Calculated properties

CsRbLi4Br6 in C2/m / PBEsol / isotropic aggregate VS 1.642 km/s / ΘD (elastic) 180.8 K